Simulation summary

HSE06 + spin-orbit coupling predicts that valence-band holes in cubic GaAl₃As₄ [P4̄3m] has a thermoelectric power (TEP) at 300 K with doping of 1e+18 per cubic centimetre of 479 uV/K, a thermoelectric power (TEP) at 300 K with doping of 1e+19 per cubic centimetre of 285 uV/K, a thermoelectric power (TEP) at 300 K with doping of 1e+20 per cubic centimetre of 125 uV/K and a thermoelectric power (TEP) at 300 K with doping of 1e+21 per cubic centimetre of 45 uV/K.

r2SCAN meta-GGA gives Li2ZnGeO4 [Pmn21] (remark: without LO-TO splitting) a highest Γ-point phonon frequency of 762 cm-1.

PBEsol + spin-orbit coupling gives rhombohedral Sc₄RhIr₂ [R3̄m] a plasma frequency of 3.4 eV, a v_F,rms of 0.38 ×10⁶ m/s, a total DOS at the Fermi level (both spins) of 0.55 per eV per atom, an electron-phonon coupling strength of 0.24, a λ_tr of 0.24 and a phonon energy at which the cumulative transport electron-phonon coupling reaches half its total of 18 meV.

r2SCAN meta-GGA gives wurtz-kesterite Ag₂ZnSiS₄ a highest longitudinal piezoelectric constant e of 0.33 C/m2, a maximum d_33 over all directions of 5.8 pC/N, a maximum shear piezoelectric response d_shear of 9.8 pC/N, a hydrostatic charge coefficient d_h (absolute value) of 1.0 pC/N, a maximum g_33 over all directions of 72.6 mV m/N and a maximum thickness-mode electromechanical coupling coefficient k_t² of 1.2 %.

r2SCAN meta-GGA gives La2Cu2O5 [Pbam] (remark: has imaginary modes; without LO-TO splitting) a highest Γ-point phonon frequency of 591 cm-1.

r2SCAN + spin-orbit coupling predicts that HgCd3Te4 [I-42m] (remark: The undoped crystal's own electrons and holes change the coefficient by 10 μV/K or more up to 10¹⁸ per cm³ at 600 K and up to 10¹⁹ at 900 K, and the second set's often at heavier doping and lower temperature too. Those values hang on the gap, and on giving electrons and holes the same relaxation time. r2SCAN usually makes a gap too narrow. HSE06 gives these bands a gap of 0.87 eV) has a thermopower of the undoped material at 300 K assuming DOS-proportional scattering of -847 uV/K, a thermopower of the undoped material at 600 K assuming DOS-proportional scattering of -413 uV/K and a thermopower of the undoped material at 900 K assuming DOS-proportional scattering of -270 uV/K.

r2SCAN+rVV10 and r2SCAN gives Ga4GeSb2Se [I-42m] an average high-frequency dielectric constant ε_∞ of 14.43.

r2SCAN meta-GGA predicts that alpha-Dy₂S₃ (absolute temperature 300 K) has a frequency at 50% cumulative lattice thermal conductivity of 51 cm-1 and a frequency at 90% cumulative lattice thermal conductivity of 127 cm-1.

r2SCAN meta-GGA gives the Sc 2p XPS peak of orthorhombic Sc₆SbS₄ [Cmcm] (reference: scandium, in space group 194) a binding energy below the Fermi energy of 398.94 eV, a binding energy shift ΔE_B of 0.64 eV, an initial-state component of the XPS chemical shift of 0.77 eV and a final-state contribution to the CLS of -0.13 eV.

r2SCAN and r2SCAN+rVV10 gives rhombohedral Cs₂LiScCl₆ [R3̄m] an ε_s of 7.7.

r2SCAN+U predicts that tetragonal InGeWO₆ [P4₂nm] (absolute temperature 300 K) has a median mean free path Λ of thermal energy carriers of 64 nm, a median group speed of heat-conducting phonon modes of 3.4 km/s and a median heat-carrier lifetime of 16 ps.

r2SCAN+rVV10 and r2SCAN predicts that triclinic Ba₂LaGaSe₅ [P1̄] has a Froehlich coupling parameter of the electron polaron of 2.01, a polaron binding energy E_pol (electron) of 44 meV, an electron effective mass including polaronic renormalisation of 0.92 m0, a Frohlich coupling strength for holes of 2.40, an E_bind of the hole polaron of 54 meV and a hole effective mass including the polaron correction of 1.5 m0.

r2SCAN and r2SCAN+rVV10 predicts that orthorhombic Ag₂CdSnSe₂S₂ [Fmm2] has an ε_s of 11.2.

r2SCAN+rVV10 gives Ba3TlBr [P21/m] a phonon free energy at 50 K of 9 meV atom⁻¹, a phonon free energy at 100 K of -3 meV atom⁻¹, a phonon free energy at 200 K of -43 meV atom⁻¹, a phonon free energy at 298 K of -95 meV atom⁻¹, a phonon free energy at 600 K of -300 meV atom⁻¹ and a phonon free energy at 1000 K of -632 meV atom⁻¹.

r2SCAN meta-GGA gives tetragonal LaScO₂S [P4mm] (remark: signs depend on the cell's orientation) a piezoelectric strain coefficient d15 of 9.9 pC/N, a piezoelectric strain coefficient d31 of -2.0 pC/N and a piezoelectric strain coefficient d33 of 9.2 pC/N.

r2SCAN meta-GGA predicts that KScO2 [R-3m] has a highest phonon frequency ω_max of 615 cm-1, a highest LO phonon frequency at Γ of 615 cm-1, a mean vibrational frequency of 305 cm-1, a Debye temperature from the mean phonon frequency of 585 K, a max. phononic bandgap width of 0 cm-1 and a zero-point energy of 56.7 meV atom⁻¹.

r2SCAN meta-GGA predicts that tetragonal Ni₃Pt [I4/mmm] has a thermal pressure coefficient along the a axis at 300 K of 7.3 MPa/K, a compressive thermal stress along b per unit temperature rise in a fixed cell at 300 K of 7.3 MPa/K and a ∂P_c/∂T at constant strain at 300 K of 7.5 MPa/K.

r2SCAN meta-GGA gives LiInSi₂O₆ clinopyroxene an optical permittivity ε_opt of 2.91, an ionic dielectric constant of 4.33, a refractive index of 1.71, a double refraction of 0.021, a reflectivity below the band gap of 0.068 and an α_el of 10.5 Å³ per formula unit.

r2SCAN+rVV10 gives monoclinic Hg₃HfSe₂Cl₆ [P2₁/c] (remark: without LO-TO splitting) a highest Γ-point phonon frequency of 332 cm-1.

r2SCAN meta-GGA gives orthorhombic Y₂ZrS₅ [Pnma] an average vibrational frequency of the yttrium atoms of 138 cm-1, an average vibrational frequency of the zirconium atoms of 173 cm-1 and an average vibrational frequency of the sulfur atoms of 245 cm-1.

r2SCAN+rVV10 predicts that monoclinic ZnBeTe₂ [Cm] (absolute temperature 600 K) has a frequency at 50% cumulative lattice thermal conductivity of 40 cm-1 and a frequency at 90% cumulative lattice thermal conductivity of 92 cm-1.

r2SCAN+U predicts that triclinic Mg₂MnTaO₆ [P1] has a constant-volume specific heat capacity at 298 K of 0.490 kJ/(kg K).

HSE06 hybrid DFT predicts that Sr3Te2Se [P-3m1] has an optical permittivity ε_opt of 5.13, a refractive index of 2.27, a double refraction of 0.005, a reflectivity below the band gap of 0.150 and an α_el of 28.8 Å³ per formula unit.

HSE06 + spin-orbit coupling gives valence-band holes in half-Heusler TiIrAs [F4̄3m] a thermoelectric power (TEP) at 300 K with doping of 1e+18 per cubic centimetre of 526 uV/K, a thermoelectric power (TEP) at 300 K with doping of 1e+19 per cubic centimetre of 330 uV/K, a thermoelectric power (TEP) at 300 K with doping of 1e+20 per cubic centimetre of 153 uV/K and a thermoelectric power (TEP) at 300 K with doping of 1e+21 per cubic centimetre of 55 uV/K.